r2SCAN+DMFT at 600 K with a fixed double counting, paramagnetic, with an assumed rate for phonons run on Au7Mn [Fm-3m], double counting: fixed, bands: r2scan, kelvin: 600 (remark: sensitive to the assumed scattering) finished: S (DMFT, 600 K) = 44 μV/K
r2SCAN+DMFT at 600 K, paramagnetic, with an assumed rate for phonons run on O7V6 [R-3], double counting: following, bands: r2scan, kelvin: 600 finished: S (DMFT, 600 K) = 89 μV/K